At the r2SCAN level, Hf4ZrN6 (Cmcm) shows an EFG tensor eigenvalue V_zz for Zr of 17.1 ×10²¹ V/m², an EFG asymmetry (Zr) of 0.78, an absolute value of the nuclear quadrupole coupling constant of zirconium of 72.7 MHz and a Zr NQR frequency ν_NQR (highest line) of 19.9 MHz.